Simulation summary

At the r2SCAN+rVV10 level, the etch step (*O)3Si(OH) + H2O(g) → (*O)2Si(OH)2 + *OH (H2O breaking the Si-O back bond) on α-cristobalite SiO2(101) with 4.9 single silanols per nm² (1.63 nm² cell) (remark: not checked against measurements) shows an adsorption energy before reaction (negative if bound) of -0.73 eV, a reaction energy from the separated reactants to the product of 0.30 eV and an E_rxn at the lowest-energy site found, separated reactants → product of -0.16 eV.

According to hybrid DFT (HSE06), a pair made of an O vacancy and O-site N in zincite (ZnO) (charge +2, spin 1/2, about Cs symmetry) has a total nitrogen spin population of 0.69 electrons, a total oxygen spin population of 0.18 electrons and a total zinc spin population of 0.12 electrons.

At the TASK level, an O vacancy with added NH near the interface of amorphous HfO2 on amorphous In2O3 (0.6 Å into the amorphous In2O3 from interface 1) (remark: one site in one model; the glass itself may hold the carrier; includes a wider rearrangement of the stack; the same calculation in HSE06 missed its lab check) shows a (+2/0) charge transition level above the VBM of amorphous In2O3 of 0.65 eV.

At the DD-r2SCAN level, a substitutional Pt impurity in diamond cubic Si (net spin 0 μB at charge +2 and 1 μB at charge +1) (remark: such values missed their lab check) shows a vertical emission energy for radiative capture of an electron by the defect in charge state +2 of 0.99 eV and a vertical valence-band-to-defect transition energy, initial charge +2 of 0.16 eV.

At the optB88-vdW//rev-vdW-DF2 level, the reaction SiCl2* → SiCl* + Cl* on Si-terminated tetragonal WSi2(112) (remark: the same calculation in rev-vdW-DF2 missed its lab check) shows an intrinsic activation energy of the surface step, from the adsorbed reactant of 0.33 eV and a transition-state energy relative to the gas-phase reactant of -1.85 eV.

According to ωB97M-V/C-PCM//B3LYP-D4 with no outer waters, the reaction [Sn(H2O)5]²⁺ + C6H5O7³⁻ ⇌ [Sn(C6H5O7)(H2O)]⁻ + 4 H2O in aqueous solution (ligand, in any protonation state: citrate) (remark: the same calculation in ωB97M-V/SMD missed its lab check) has a decadic logarithm of the complexation constant at 25 °C of 43.9.

According to LAK on r2SCAN geometries, an O atom (bonded to 3 In and 1 Ga; 2.90 Å from the defect) at an O vacancy holding one H (charge -1; as H on metal; the missing O was bonded to 3 In and 1 Zn; nearest metals Ga at 1.6 Å, In at 1.7 Å, In at 2.4 Å, Zn at 3.0 Å and In at 3.6 Å) in amorphous indium gallium zinc oxide with an atomic ratio of In:Ga:Zn = 2:1:1 (remark: such values missed their lab check; a learned potential made the glass; metals trap two of the electrons, and in HSE06 such forms are almost never as stable as charge +1) has a ¹⁷O quadrupole coupling constant (C_Q) of 2.47 MHz.

According to RPBE + defect scattering theory, V on Cu's site in Cu (Fm-3m) (remark: the functionals differ widely) has a dρ_0/dc (c → 0) of 10.8 μΩ cm per at.%.

At the DD-PBE0 on HSE06 geometries level, Mg on Al's site next to interstitial H in α-Al2O3 (R-3c) (charge -1, spin 1/2, about C3 symmetry, nucleus: Al with 6 O at 1.88 to 1.97 Å and 1 H at 1.91 Å, 1.91 Å from the atom with the most spin) (remark: this charge is never the stable one) shows a ²⁷Al nuclear quadrupole coupling constant (NQCC) of 0.99 MHz and a site spin magnetisation (Voronoi-cell integration) of 0.003 electrons.

According to DFT (r2SCAN), an O atom (bonded to 1 In, 1 Ga and 2 Zn; 2.91 Å from the defect) at an O vacancy (charge 0; the missing O was bonded to 1 In, 1 Ga and 1 Zn; nearest metals Ga at 1.6 Å, Zn at 1.7 Å, In at 2.3 Å, In at 3.0 Å and Zn at 3.1 Å) in amorphous In-Ga-Zn oxide (In:Ga:Zn = 4:2:3) (remark: not checked against measurements; a learned potential made the glass; with the core hole its sign may differ) has an initial-state ΔBE(O 1s) vs. the O mean in the defect-free film of -0.02 eV and an initial-state contribution to the O 1s binding energy shift, referenced to the same atom with no defect present of -0.18 eV.

According to optB88-vdW//rev-vdW-DF2, the surface reaction SiHI* → SiH* + I* on the Si-terminated PtSi(011) surface (axes b < a < c) (remark: not checked against measurements) has an energy of reaction with all species adsorbed separately of -0.37 eV.

At the r2SCAN + spin-orbit coupling level, SrPd4B (Pnma) (r2SCAN structure, axes b < a < c) shows a ballistic conductance per unit area across the (111) plane of 0.325 ×10¹⁵ S/m².

At the rev-vdW-DF2 on r2SCAN+rVV10 geometries level, one Bi atom on free-standing monolayer h-BN with a four-atom hole (one N and its three neighbours) (remark: the same calculation in r2SCAN+rVV10 missed its lab check) shows an E_b at the lowest-energy site, relative to the free atom (positive = bound) of 5.54 eV, a ΔE_TS for atom permeation, referenced to the gas-phase atom of -5.30 eV, an energy of the lowest-energy site referenced to the adatom on the pristine sheet of -5.36 eV and a transition-state energy for passing through the sheet, relative to an adatom on the pristine sheet of -5.12 eV.

At the rev-vdW-DF2//r2SCAN+rVV10 level, SiH3(NMe2) adsorbed on hydroxylated β-Ga2O3(010), with 5.8 terminal OH and 5.8 bridging OH per nm² (coverage 0.73 per nm², intact) (remark: not checked against measurements) shows an adsorption energy, negative when adsorption is favourable of -0.66 eV.

At the B2GP-PLYP-D3(BJ)//ωB97X-D3(BJ) level, electron-induced ion-pair dissociation of gaseous C2H6 into CH3⁺ and CH3⁻ (parent molecule: ethane) (remark: not checked against measurements) shows an E_th (thermochemical, 0 K) of 13.53 eV.

According to hybrid DFT (HSE06), the F_O defect in melt-quenched amorphous InGaZnO4 (quench rate: 270 K/ps) (remark: a learned potential made the glass; not checked against measurements; some of its traps are shallow in r2SCAN, and may ionise in a larger cell) has a σ of ε(+1/-1) over sites of 0.26 eV.

At the HSE06-D3(BJ)//r2SCAN+rVV10 level, the reaction [CHO2]* + Hf(NMe2)4 → NMe2* + [CHO2]Hf(NMe2)3 (Hf(NMe2)4 = tetrakis(dimethylamido)hafnium) at a full inhibitor layer of HCOOH (bound by HCOOH + NH2* → CHO2* + NH3; 4.3 per nm²), less one molecule per cell, on a-Si3N4 with an areal density of 4.3 per nm² for NH2 and 4.3 per nm² for NH (1.16 nm² cell) (remark: not checked against measurements; an unconfirmed saddle; its edge-sharing tetrahedra may be unusually reactive; one patch of a glass that a learned potential made; the slab has a lower form) shows an apparent barrier (transition state vs. separated reactants) of -0.02 eV and a surface reaction barrier starting from the adsorbed state of 1.10 eV.

According to HSE06 ΔSCF on r2SCAN+rVV10 geometries, a surface Hf atom (bonded to 6 O, and to N of the adsorbate; 1.8 Å below the adsorbate-free surface's top heavy atom; one of 2 alike) beside the adsorbed product of the step O-H* + Hf(NEtMe)4 → O-Hf(NEtMe)3* + HNEtMe on (-111)-oriented monoclinic HfO2 after surface hydroxylation (2.3 × 10¹⁴ terminal and 2.3 × 10¹⁴ bridging OH groups/cm²) (coverage 0.76 per nm²) (remark: its lab check passed, but had no case like this; its calibration, in a metal, may not carry over; the product may have lower forms; less sure for a transition metal in a compound) has a Hf 4f7/2 BE (vs. E_vac of the adsorbate-free surface, one-point calibration to experiment) of 21.29 eV.

At the optB88-vdW//r2SCAN+rVV10 level, bis(tert-butylimido)bis(dimethylamido)molybdenum adsorbed on a full inhibitor layer of butanethiol (bound by BuSH → C4H9S* + ½ H2; 5.9 per nm²) on pristine Mo(110) (1.54 nm² cell) (remark: not checked against measurements) shows an energy of molecular adsorption, with negative values meaning bound of -0.91 eV.

At the hybrid DFT (HSE06) level, Ru in an interstitial position in ScAl7N8 (Cm) (an ordered alloy) shows a distance between Ru and its nearest neighbor N in the +3 charge state of 1.95 Å, a distance between Ru and its nearest neighbor N in the +2 charge state of 2.06 Å, a distance between Ru and its nearest neighbor N in the +1 charge state of 2.24 Å, a distance between Ru and its nearest neighbor N in the 0 charge state of 1.97 Å, a distance between Ru and its nearest neighbor N in the -1 charge state of 2.02 Å and a distance between Ru and its nearest neighbor N in the -2 charge state of 2.06 Å.

At the ωB97X-D3(BJ) level, gaseous SnCl2(OtBu) (name: (tert-butoxo)dichlorotin) shows a Sn Hirshfeld charge of 0.53 e, a least positive Hirshfeld partial charge among the chlorine atoms of -0.20 e, a most positive chlorine Hirshfeld atomic charge of -0.19 e, a Hirshfeld partial charge of the tert-butoxo ligand of -0.14 e, a net Hirshfeld spin population at the Sn site of 0.56 and a Hirshfeld spin population per Cl atom of 0.13.

At the transition-state theory on rev-vdW-DF2//r2SCAN+rVV10 level, the reaction CoCp(CO)2 → Co(C5H5)(CO)* + CO* (CoCp(CO)2 = dicarbonyl(cyclopentadienyl)cobalt) at a full inhibitor layer of (dimethylamino)trimethylsilane (bound by SiMe3(NMe2) → SiC5H14N* + ½ H2; 1.9 per nm²) on bare Ru(0001) (1.57 nm² cell, gas at 10 Pa) (remark: not checked against measurements; from a constrained structure, not a true saddle; the inhibitors move aside, over an unknown barrier; the top may be a constrained point on the way into the layer; with estimated vibrations) shows a log10 of the site-normalised net rate (s⁻¹) at 150 °C, parallel reactions not considered of -10.2, a log10 of the site-normalised net rate (s⁻¹) at 250 °C, parallel reactions not considered of -8.5 and a log10 of the site-normalised net rate (s⁻¹) at 350 °C, parallel reactions not considered of -7.3.

At the optB88-vdW//rev-vdW-DF2 level, the reaction Al(acac)(CH3)2* → Al(acac)(CH3)* + CH3* on Al/Sc-terminated Al3Sc(111) (acac: acetylacetonate) (remark: the same calculation in rev-vdW-DF2 missed its lab check) shows an intrinsic activation energy of the surface step, from the adsorbed reactant of 0.94 eV and a transition-state energy relative to the gas-phase reactant of -0.70 eV.

According to r2SCAN-D4//ωB97X-D3(BJ), gaseous CoOF (name: fluorooxocobalt) (remark: not checked against measurements) has an electron affinity at the fixed neutral geometry of 2.45 eV, an adiabatic electron affinity (AEA) of 2.47 eV and a vertical electron detachment energy of the anion of 2.56 eV.